First-principles data

| Compound | System | Theory | Remark | ΔEB(O 1s, initial state) with respect to the pristine-film O average [eV] | Initial-state ΔBE(O 1s) vs. the same atom without the defect [eV] |
|---|---|---|---|---|---|
| low-density a-InGaZnO₄ (ρ = 5.53 g/cm³) | O atom (neighbours Ga at 1.81 Å (which has 4 O), Ga at 1.83 Å (4 O), In at 2.26 Å (3 O); 2.77 Å from the defect) at an O vacancy holding one H (charge -1; as H on metal; the missing O was bonded to 4 In; nearest metals In at 1.9 Å, In at 2.0 Å, In at 2.5 Å, In at 2.7 Å and Ga at 3.6 Å) | DFT (r2SCAN) | not checked against measurements; a learned potential made the glass; metals trap two of the electrons, and in HSE06 such forms are almost never as stable as charge +1; includes a lasting rearrangement of the glass; without the cell's charged background, about 0.2 eV higher per unit of positive charge; with the core hole its sign may differ | 0.04 | -0.66 |